Simulation summary

| Formula | Symmetry | Method | Remark | Energy of mixing ΔE$_{mix}$ (reference states: PdNi$_{6}$AgIn$_{4}$ and PdCo$_{6}$AgIn$_{4}$, both in space group Pmm2) [meV/atom] |
|---|---|---|---|---|
| PdCoNi$_{5}$AgIn$_{4}$ | Pmm2 | DFT-LDA | doubtful: it includes the strain energy of another functional's geometry | 4.040 |